Computed values

OH-terminated α-cristobalite SiO2(101) bearing 4.9 single Si–OH groups per square nanometer, surface O atom (bonded to Si, and to Si of the adsorbate; 0.3 Å below the adsorbate-free surface's top heavy atom) beside the adsorbed product of the step O-Si(nPr)(OMe)2* + H2O → O-Si(OH)(OMe)2* + C3H8 (earlier: Si(nPr)(OMe)3 binds at O-H and loses OMe as MeOH), coverage 0.61 per nm² | r2SCAN ΔSCF on r2SCAN+rVV10 geometries (remark: its lab check passed, but had no case like this; the product may have lower forms) | O 1s core-electron binding energy (CEBE) from the adsorbate-free substrate's vacuum level on a scale anchored to one measured line: 538.00 eV | oxygen 1s core-electron binding energy shift (ΔCEBE) from the same level in the substrate: 0.03 eV | O 1s initial-state shift vs. the substrate line: 0.00 eV | final-state (screening) contribution to the O 1s binding energy shift from the substrate line: 0.03 eV